Simulation summary

| crystal | symmetry | case | theory | percentage ratio of third-order to harmonic forces under classical thermal sampling | four-phonon percentage of the total scattering rate of heat-carrying phonons | tunnelling contribution as a percentage of thermal conductivity |
|---|---|---|---|---|---|---|
| Cr4AlNiS8 | F-43m | temp. 300 K | DFT-r2SCAN | 17 | 6 | 1 |
| CaSrBa2Te4 | P2/m | temp. 600 K | r2SCAN+rVV10 | 28 | 18 | 9 |
| Pd2Ta | Immm | temp. 300 K | DFT-r2SCAN | 15 | 8 | 1 |
| ZrAl3-type InPd3 | I4/mmm | temp. 300 K | DFT-r2SCAN | 19 | 12 | 12 |
| CrEr3S6 | Pnnm | temp. 300 K | DFT-r2SCAN | 15 | 8 | 9 |
| Mo3Te4 | R-3 | at 600 K | DFT-r2SCAN | 25 | 5 | 5 |
| rock salt lead(II) telluride | Fm-3m | temp. 300 K | r2SCAN+rVV10 | 27 | 21 | 5 |
| CdAs2 | I4122 | at 600 K | r2SCAN+rVV10 | 25 | 20 | 8 |
| Mg3LaSb3 | R-3 | temp. 300 K | r2SCAN+rVV10 | 21 | 5 | 3 |
| dmitryivanovite (monocalcium aluminate) | - | temp. 300 K | DFT-r2SCAN | 15 | 15 | 32 |
| CuPtTeO6 | C2/c | at 600 K | DFT-r2SCAN | 19 | 17 | 9 |
| silver zinc tin sulfide | I-42m | temp. 300 K | DFT-r2SCAN | 22 | 32 | 9 |
| ScSbO4 | P21/c | temp. 600 K | DFT-r2SCAN | 19 | 6 | 6 |
| cobalt antimonate | P-31m | temp. 600 K | r2SCAN+U | 17 | 10 | 6 |
| La3Si2O8F | C2/c | temp. 300 K | DFT-r2SCAN | 14 | 9 | 19 |
| AlCdAgTe3 | Cm | temp. 300 K | r2SCAN+rVV10 | 23 | 31 | 4 |
| Al2Fe | Fddd | temp. 600 K | DFT-r2SCAN | 18 | 10 | 6 |
| LaAgTe2 | P21/c | at 300 K | r2SCAN+rVV10 | 22 | 10 | 18 |
| CdHg2MgSe4 | I-42m | temp. 300 K | r2SCAN+rVV10 | 26 | 44 | 21 |
| monoclinic potassium erbium double tungstate | - | temp. 600 K | DFT-r2SCAN | 20 | 18 | 33 |
| SrK2P4O12 | I-4 | temp. 300 K | DFT-r2SCAN | 14 | 13 | 23 |
| AgNa2F4 | P21/c | temp. 300 K | DFT-r2SCAN | 26 | 14 | 15 |
| GaTaO4 | C2/m | at 600 K | DFT-r2SCAN | 19 | 16 | 16 |
| ordered Mg0.75Cd0.25O | Cmmm | temp. 600 K | DFT-r2SCAN | 21 | 16 | 17 |
| sodium orthogermanate | P-1 | temp. 300 K | DFT-r2SCAN | 19 | 8 | 16 |
| Mg2CaTeO6 | R3 | temp. 300 K | DFT-r2SCAN | 14 | 4 | 5 |
| EuAl2S4 | Cccm | at 600 K | DFT-r2SCAN | 23 | 15 | 9 |
| alpha-samarium(III) sulfide | Pnma | temp. 300 K | DFT-r2SCAN | 16 | 5 | 8 |
| PtFeSr2O6 | P21/c | temp. 600 K | r2SCAN+U | 23 | 24 | 37 |
| CuKTe | P63/mmc | temp. 300 K | r2SCAN+rVV10 | 26 | 13 | 2 |
| In2S3 | Cmc21 | at 600 K | r2SCAN+rVV10 | 26 | 16 | 11 |
| half-Heusler CoHfAs | - | temp. 600 K | DFT-r2SCAN | 16 | 8 | 1 |